Calculations on C2H5 adsorbed on Ru(0001) already carrying 5.9 Cl adatoms per square nanometre (surface cell area 1.02 nm²) with optB88-vdW//rev-vdW-DF2 (remark: the same calculation in rev-vdW-DF2 missed its lab check on clean surfaces) yield a formation energy (against CH4(g) and H2(g)) of 1.04 eV and a change in adsorption energy from the clean surface (positive if weaker) of 0.21 eV.
With DFT (r2SCAN), we obtain for cubic SrTiO3 (Pm-3m) with Ta on 6.25% of the Ti sites (1.0×10²¹ cm⁻³) (periodic array of neutral dopants, at the undoped r2SCAN lattice) (remark: not checked against measurements; forms that distort the whole host were lower) a change from spin-orbit coupling in the Fermi level's depth in the band (undoped host with as many electrons in rigid bands) of 0.010 eV.
Calculations on subsurface interstitial N under the Si/Ti-terminated C54-TiSi2(131) surface (axes a < b < c, the most weakly bound atom of an adsorbed layer of 5.4 N atoms/nm² (4 per cell), with the others left on the surface, most stable site up to 2.15 Å deep) with r²SCAN+rVV10 on rescaled rev-vdW-DF2 geometries (remark: the same calculation in rev-vdW-DF2 missed its lab check on pure metals; metastable, as a structure with a displaced host atom lies lower) yield an energy relative to N on the surface of 1.00 eV.
Calculations on a 6-atom Pt cluster on hydroxylated monoclinic HfO2(-111), with 2.3 terminal OH and 2.3 bridging OH per nm² (before reaction with the surface) with HSE06+D3(BJ)//r²SCAN+rVV10 (remark: the same calculation in r2SCAN+rVV10 missed its lab check; rests on an intact structure that is metastable against reacting with the surface; the flat form isn't level) yield an energy of the heaped or upright form less the flat-lying form of -0.79 eV.
Calculations on the AlH(CH3)2* → AlH(CH3)* + CH3* step on a mixed Al/Ni-terminated NiAl(110) slab carrying 7.5 co-adsorbed CH3 per nm² beforehand (surface cell area 0.94 nm²) with RPBE//rev-vdW-DF2 (remark: the layer rearranges into a lower form than its reference; the barrier may be far too high, as the path may not begin at the reactant's lowest pose; counts from the reactant's rearranged layer; the top may be too high, as its layer is in a higher form than the reactant's) yield a reverse activation barrier from the separately adsorbed products of 1.12 eV.
With PBEsol on r²SCAN geometries, we obtain for an extra Mg atom in hydrogenated amorphous carbon (a-C:H) with 36% H (mean over cells' lowest sites) (remark: not checked against measurements; the glass is a bond-switching model; charge or spin leaves the guest in some cells; inside a band) a transition level above valence band (+2/+1) of -0.34 eV.
With transition-state theory on r²SCAN+rVV10, we obtain for a single Co adatom at an A step (with a square microfacet) of Mg(0001) (remark: this method missed its lab check on barriers; the adatom is metastable, as it's lower once it enters or rearranges the surface; the prefactor is assumed, and may be tenfold off; only a scale, as the barrier is under 3 kT) a rate per path of descending the step by exchange (25 °C) of 1.4e+12 s⁻¹, a rate per path of descending the step by exchange (100 °C) of 1.4e+12 s⁻¹, a rate per path of descending the step by exchange (250 °C) of 1.5e+12 s⁻¹ and a rate per path of descending the step by exchange (400 °C) of 1.6e+12 s⁻¹.
With hybrid DFT (HSE06), we obtain for H_i near the Si3N4/GaN(1-100) interface (0.0 Å into the GaN from interface 2, bonded to 1 N at charge +1, bonded to 1 Si at charge -1, Fermi level at the VBM of GaN, against H2 molecules) (remark: one site in one model; the defect moves or rebonds away from this site; the H stays a proton, with its electrons on the stack's own atoms; not checked against measurements) a formation energy (charge 0) of 1.41 eV.
With hybrid DFT (HSE06), we obtain for a Ga vacancy near the SiO2/Al0.25Ga0.75N interface, polar faces (3.9 Å deep in Al0.25Ga0.75N from interface 2, the N-polar (000-1) face of Al0.25Ga0.75N in contact with SiO2, 4-fold N coordinated) (remark: one site in one model; the defect moves or rebonds away from this site; this method missed its lab check) a transition level above valence band of Al0.25Ga0.75N (+2/0) of 1.45 eV, a transition level below conduction band of Al0.25Ga0.75N (+2/0) of 2.27 eV, a transition level above valence band of amorphous SiO2 (+2/0) of 2.38 eV and a transition level below conduction band of amorphous SiO2 (+2/0) of 5.09 eV.
With DFT (r2SCAN), we obtain for F on O's site in amorphous In-Ga oxide (In:Ga = 1:1) (at an O site originally bonded to Ga at 1.83 Å, In at 2.09 Å, In at 2.10 Å) (remark: a learned potential made the glass; not checked against measurements; one site in one model; one of its charges may have a lower form; in a larger cell the conduction band may take its electrons; the ion has left its site, so it's more like an interstitial near a neutral vacancy; includes a lasting rearrangement of the glass) a transition level below conduction band (+1/-1) of -1.03 eV.
Calculations on an O atom (bonded to 2 In and 1 Ga; 3.06 Å from the defect) at an O vacancy (charge +2; the missing O was bonded to 3 Ga; nearest metals Ga at 1.9 Å, Ga at 1.9 Å, Ga at 2.0 Å, Ga at 3.5 Å and Ga at 3.6 Å) in a-InGaO (In:Ga = 1:5) with LAK on r²SCAN geometries (remark: such values missed their lab check; a learned potential made the glass) yield a quadrupole coupling C_Q of ¹⁷O of 5.21 MHz.
Calculations on the etch step (*Si)2(*SiH)Si• + CH3Cl(g) → (*Si)2(*SiH)SiCl + CH3(g) (the dangling bond taking Cl from CH3Cl) on H/Si(100)-(2×1) with H-Si-Si-H dimers (1.18 nm² surface cell) with transition-state theory on rev-vdW-DF2//r²SCAN+rVV10 (remark: r2SCAN+rVV10 missed its lab check on barriers; semilocal DFT tends to lower or remove radicals' barriers) yield a log10 of the rate of crossing the barrier in s⁻¹ (from the gas at 1 Torr, per free site, 25 °C) of 3.5, a log10 of the rate of crossing the barrier in s⁻¹ (from the gas at 1 Torr, per free site, 250 °C) of 3.6, a log10 of the rate of crossing the barrier in s⁻¹ (from the gas at 1 Torr, per free site, 600 °C) of 3.9, a log10 of the rate constant of crossing the barrier in s⁻¹ (from the adsorbed state, 25 °C) of 9.1, a log10 of the rate constant of crossing the barrier in s⁻¹ (from the adsorbed state, 250 °C) of 10.6 and a log10 of the rate constant of crossing the barrier in s⁻¹ (from the adsorbed state, 600 °C) of 11.4.